When CH<sub>3</sub>CHO on the Si-terminated IrSi(011) surface (axes b < a < c) is calculated with detailed balance with unit sticking on rev-vdW-DF2 (remark: this method missed its lab check on binding energies), the log10 of the desorption rate constant in s⁻¹ at 200 °C is 1.3, the log10 of the desorption rate constant in s⁻¹ at 300 °C is 4.2 and the log10 of the desorption rate constant in s⁻¹ at 400 °C is 6.3. We ran detailed balance with unit sticking on r2SCAN+rVV10//rev-vdW-DF2 on Al(CH3)Cl2 adsorbed on Rh(211) (remark: the same calculation in rev-vdW-DF2 missed its lab check on binding energies; some starts fell apart, so it may be short-lived; the slab's lower magnetic state isn't used) and found that its log10 of the desorption rate constant in s⁻¹ at 200 °C is -16.9, its log10 of the desorption rate constant in s⁻¹ at 300 °C is -10.9 and its log10 of the desorption rate constant in s⁻¹ at 400 °C is -6.7. We ran detailed balance with unit sticking on r2SCAN+rVV10//rev-vdW-DF2 on SiCl<sub>3</sub>N(CH<sub>3</sub>)<sub>2</sub> on the Si-terminated PtSi(011) surface (axes b < a < c) (remark: the same calculation in rev-vdW-DF2 missed its lab check on binding energies) and found that its log10 of the desorption rate constant in s⁻¹ at 200 °C is 7.6, its log10 of the desorption rate constant in s⁻¹ at 300 °C is 9.5 and its log10 of the desorption rate constant in s⁻¹ at 400 °C is 10.8. We ran detailed balance with unit sticking on r2SCAN+rVV10//rev-vdW-DF2 on cyclo-CH<sub>2</sub>CH<sub>2</sub>CH<sub>2</sub>CHCH adsorbed on Ru(10-15) (remark: the same calculation in rev-vdW-DF2 missed its lab check on binding energies) and found that its log10 of the desorption rate constant in s⁻¹ at 200 °C is -6.6, its log10 of the desorption rate constant in s⁻¹ at 300 °C is -2.4 and its log10 of the desorption rate constant in s⁻¹ at 400 °C is 0.6.